reaction Si2H6* + Cl* → SiH3SiH2* + HCl* on Ru/Si-terminated CsCl-type RuSi(110) precovered with 7.2 Cl per nm², 0.97 nm² cell; RPBE//rev-vdW-DF2 (remark: not checked against measurements; the surface itself rearranges; the layer rearranges into a higher form than its reference, and a lower one may exist; an adsorbed state may be short-lived; an adsorbate has partly split); ΔEr (each adsorbed species calculated separately): 0.46 eV
GeSe in the amorphous state, reaction Ge-Se + HCl → Ge-Cl + H-Se of one molecule with one Ge-Se bond, at one 2.4 Å bond picked as typical, with the attacked Ge bonded to 4 Se, and the leaving Se to 2 Ge at an angle of 98° to the bond; r2SCAN+rVV10 (remark: a learned potential made the glass); computed Eg(Γ) before the molecule arrives: 0.90 eV; computed zone-center band gap of the supercell with the intact molecule next to the reaction site: 0.99 eV; computed cell bandgap at the Γ point after the reaction: 0.79 eV
two-HF pathway for Si–N cleavage of the silicon nitride model cluster Si(NH2)(OH)2-NHSiH3 in water, 3 further explicit waters, etchant at 1 mol/L, its parts already together, associative path; ωB97M-V/C-PCM//B3LYP-D4 (remark: this method missed its lab check; no saddle was found, so a constrained structure stands in for it); relative Gibbs energy of TS3 (Si-N scission, 25 °C, separated reactants = 0): -25.7 kJ mol⁻¹
α-Al2O3 [R-3c, No. 167], Si_Al-Si_Al, in its lowest form at each charge; DFT-r2SCAN (remark: not checked against measurements); charge-state -2 relaxation volume, Fermi level pinned to the valence band edge: 21.4 Å³; relaxation volume ΔV_rel of the -2 charge state, Fermi energy at the conduction band edge: 5.5 Å³; dE_f/dε_∥ ((001) biaxial strain, tension positive, charge state -2, EF = E_VBM): -749 meV/%; formation energy change per unit tensile strain under [100] uniaxial stress, q = -2, EF at the valence band maximum: -264 meV/%
interstitial H in amorphous In-Si-Zn oxide (In:Si:Zn = 3:1:2), 145-atom sample no. 5; DFT-r2SCAN (remark: a learned potential made the glass; not checked against measurements); average site energy over all O sites, referenced to the lowest-energy configuration found, q = +1: 1.10 eV; standard deviation of the energy distribution over all O sites, +1 charge state: 0.52 eV
In-Ga-Zn oxide (amorphous, 2:1:1 metal atomic ratio), O atom (of a hydroxyl; neighbours In at 2.20 Å (which has 5 O), Zn at 2.27 Å (4 O), In at 2.49 Å (6 O); H at 0.977 Å; 0.98 Å from the defect) at interstitial H (charge +1; as a hydroxyl; nearest metals Zn at 2.6 Å, In at 2.6 Å, In at 2.6 Å, Zn at 3.0 Å and Ga at 3.0 Å), 1 eV broadening, energy scale calibrated to ZnO's measured peak; LAK with a full core hole on r2SCAN geometries (remark: such values missed their lab check; a learned potential made the glass); X-ray absorption onset E_onset at the O K edge (0.25 Mb criterion): 532.75 eV; spectral centroid Ec of the oxygen K-edge absorption in the range 528 to 548 eV: 538.74 eV; X-ray absorption peak energy Ep (O K edge, 1st of 2 peaks): 535.5 eV; E_peak (O K-edge XAS, 2nd of 2 peaks): 537.9 eV
ZrSiO4 [I41/amd], vacancy of Si, charge 0, spin 1, about C1 symmetry, nucleus: O with 1 Si at 1.64 Å and 2 Zr at 2.17 to 2.24 Å, 2.65 Å from the atom with the most spin; DFT-HSE06 (remark: a lower, rearranged state exists; the state is in doubt); ¹⁷O A-tensor eigenvalue of smallest magnitude: -0.66 MHz; intermediate-magnitude principal value of the ¹⁷O hyperfine tensor: -0.69 MHz; ¹⁷O principal hyperfine coupling constant (largest in magnitude): -6.51 MHz; core correction A1c to the ¹⁷O Fermi-contact hyperfine coupling: 1.34 MHz
(101) face of alpha-cristobalite SiO2 with 2.4 O-bound trimethylsilyl groups and 2.4 OH groups per square nanometre, Al atom (bonded to C and 2 Cl, and to O of the surface) of intact adsorbed AlMeCl2, coverage 0.61 per nm²; r2SCAN+rVV10 (remark: one of several forms of this termination); Al–C bond length: 1.94 Å; shortest Al-Cl bond distance: 2.13 Å; largest bonded Al–Cl distance: 2.15 Å; d(Al–O_surf): 1.92 Å; Δz above the uppermost heavy atom of the adsorbate-free surface: -1.7 Å
short-circuited TiN(111)/Hf0.5Zr0.5O2(001)/TiN(111) capacitor with a polar Pca2_1 film and Ti-terminated electrodes, 8 cation planes thick, ordered alloy, rock-salt TiN strained to fit the film, abrupt single-domain model, polarization counted from cubic fluorite, with Nb in place of the metal of the electrode's first plane at its top interface, polarized toward the top interface, at the interface that the polarization points away from; r2SCAN+rVV10 (remark: not checked against measurements); interfacial separation (outermost film cations to first electrode plane): 2.80 Å; buckling of the first electrode layer: 0.15 Å; area-normalized Bader charge of the adjacent half-electrode: 5.96 e/nm²; mean O Bader charge (outermost O sites of the film): -1.40 e; greatest out-of-plane protrusion of the film's O atoms past its interfacial cation layer: 1.70 Å
amorphous gallium-zinc oxide (5:1 Ga:Zn), O atom (neighbours Ga at 1.88 Å (which has 5 O), Ga at 1.88 Å (4 O), Ga at 1.97 Å (5 O)), defect-free, quenched sample 1, 1 eV broadening, energy scale calibrated to ZnO's measured peak; r2SCAN with half a core hole (remark: such values missed their lab check; a learned potential made the glass); X-ray absorption onset E_onset at the O K edge (0.25 Mb criterion): 533.04 eV; spectral centroid Ec of the oxygen K-edge absorption in the range 528 to 548 eV: 539.15 eV; X-ray absorption peak energy Ep (O K edge, 1st of 3 peaks): 535.1 eV; E_peak (O K-edge XAS, 2nd of 3 peaks): 536.7 eV; O K-edge absorption peak energy (3rd of 3 peaks): 542.1 eV
H interstitial near the o-Hf0.5Zr0.5O2(100)/a-Al2O3 interface, 1.4 Å into the orthorhombic Hf0.5Zr0.5O2 from interface 1, bonded to 1 O + 1 Zr at charge +1, bonded to 2 Hf + 1 Zr at charge -2, Fermi level at the VBM of orthorhombic Hf0.5Zr0.5O2, against H2 molecules; DFT-r2SCAN (remark: one site in one model; not checked against measurements); E^f (q = +1): -2.13 eV; E^f (q = -1): 4.25 eV; E^f (q = -2): 9.33 eV
4H-SiC, V_C-Si_C, on the quasi-cubic site of C and the quasi-cubic site of C, net spin 1 μB at charge -1 and 0 μB at charge -2; DD-r2SCAN + one-dimensional multiphonon theory with HSE06 coupling (remark: the same atoms are lower as another defect; it has rearranged away from the named sites; the carrier changes its orbital on the way; one vibration describes it poorly; such values missed their lab check badly, and real capture can be far faster); direct NMP electron capture cross section, 300 K, charge state -1: 1.1e-18 cm²
Pt_i in amorphous Ru50Ti50, relaxed from the largest voids, mean over sites; PBEsol on r2SCAN geometries (remark: not checked against measurements; a learned potential made the glass); dissolution energy at the saddle point of the lowest-barrier hop, relative to bulk Pt: 0.32 eV
GaN (hexagonal, P63mc) with 6.25% Pb occupancy on the Ga site (2.7×10²¹ cm⁻³), periodic array of neutral dopants, at the undoped r2SCAN lattice, no spin-orbit coupling; DFT-r2SCAN (remark: not checked against measurements; its carriers are neither clearly free nor bound); doping-induced valence band edge shift (aligned at the host cores): 0.015 eV; unfolded spectral weight of the valence band maximum: 88 %; Pb contribution to the valence band maximum: 2.5 %; valence band edge spin splitting (minority minus majority): 0.068 eV
AlH(CH3)2* → AlH(CH3)* + CH3* step on Al-terminated Al3Ta(110) already holding 8.6 CH3* per nm², 1.4 nm² cell; optB88-vdW//rev-vdW-DF2 (remark: the same calculation in rev-vdW-DF2 missed its lab check on clean surfaces' barriers; the layer has a lower arrangement that the search missed; the surface itself rearranges; the layer rearranges into a higher form than its reference, and a lower one may exist; only an estimate, as no saddle converged; a reactant or product has no intact minimum; it binds differently on the clean surface); transition-state energy relative to that on the clean surface, both referenced to the gas phase: 1.18 eV
Ti [P63/mmc, No. 194], isolated 2.32 nm thick (0001) slab, 10 atomic layers; PBEsol on rescaled r2SCAN geometries (remark: this method missed its lab check on elements' work functions); work function: 4.52 eV
WSi2 [I4/mmm, No. 139], Ca_W; PBEsol on r2SCAN geometries (remark: not checked against measurements; may not be converged with the cell's size); heat of solution of calcium (references: bulk Ca and bulk W): 3.62 eV
ordered Hf0.5Zr0.5O2 [Pc, No. 7], Ti_Hf-Ga_Hf, polar orthorhombic phase, Hf and Zr in alternate (001) planes, charge 0, spin 1/2, about C1 symmetry, nucleus: Hf with 7 O at 2.10 to 2.28 Å, 3.5 Å from the atom with the most spin; DFT-HSE06 (remark: a lower, rearranged state exists); site spin magnetisation (Voronoi-cell integration): -0.004 electrons; integrated d spin density inside the atomic PAW sphere: -0.004 electrons
amorphous gallium-zinc oxide (2:1 Ga:Zn), Ga atom (bonded to 4 O; 3.66 Å from the defect) at an O vacancy with two H 3.4 and 5.8 Å away (charge +2; as one H on metal and a hydroxyl; the missing O was bonded to 2 Ga and 1 Zn; the metals nearest to the vacant site are Ga at 1.7 Å, Ga at 2.0 Å, Zn at 2.2 Å, Ga at 3.3 Å and Zn at 3.4 Å); HSE06 on r2SCAN geometries (remark: such values missed their lab check; a learned potential made the glass; includes a lasting rearrangement of the glass); ⁷¹Ga NMR quadrupolar coupling parameter C_Q: 21.1 MHz
initially bare Ta(110), after adsorbing 13.0 O per nm², 0.92 nm² cell; r2SCAN+rVV10; ⟨q_Bader⟩ before modification, surface Ta sites taking up 2 added O: -0.12 e; average Bader charge on surface Ta atoms with 2 added O, after surface modification: 0.86 e; mean Ta–Ta back-bond length before modification, for back bonds that stay intact, surface Ta bonded to 2 of the added O: 2.825 Å; avg. Ta-Ta back bond length, modified surface, intact bonds, surface Ta with 2 added O: 2.849 Å
hexafluoroacetylacetone (enol) adsorbed on a free monolayer of WS2, coverage 0.72 per nm², intact; rev-vdW-DF2//r2SCAN+rVV10 (remark: not checked against measurements); E_ads (negative for stable adsorption): -0.50 eV
amorphous indium-zinc oxide (1:1 In:Zn), O atom (bonded to 2 In and 2 Zn; 3.61 Å from the defect) at interstitial H (charge +1; as a hydroxyl; nearest metals In at 2.6 Å, Zn at 2.6 Å, In at 2.6 Å, In at 2.7 Å and In at 3.2 Å); DFT-r2SCAN (remark: such values missed their lab check; a learned potential made the glass); ¹⁷O NMR quadrupolar coupling parameter C_Q: 2.85 MHz; electric-field-gradient (EFG) asymmetry η: 0.86
anatase-type TiO2 with Ti-site co-doping by 2 La and 1 W per 8 formula units, lowest arrangement found, stress-free, space group P1; r2SCAN+rVV10 (remark: not checked against measurements; the anatase cell is probably only metastable; the anatase cell is partly reconstructed; another form of the cell is lower in this method); computed band gap Eg: 2.60 eV
gaseous C2F5Br, name: bromopentafluoroethane; binary-encounter-Bethe (BEB) theory on Hartree-Fock orbitals with an ωB97M-V threshold (remark: this method missed its lab check); maximum total electron ionization cross section σ_max: 10.5 Å²